Computed values

formula & symmetry & case & functional & remark & result \\
\hline
tilasite (CaMgAsO$_{4}$F) & - & Na dopant on a Ca site, 1 out of 4 & r2SCAN+rVV10 & doubtful: it includes the strain energy of another functional's geometry & substitution energy 5.96 eV \\
La$_{2}$NiPtO$_{6}$ & P2$_{1}$/c & neutral vacant La site, 40 atoms per supercell & r2SCAN & - & net spin moment of the cell 5 μB; largest spin moment on one atom 1.506 μB \\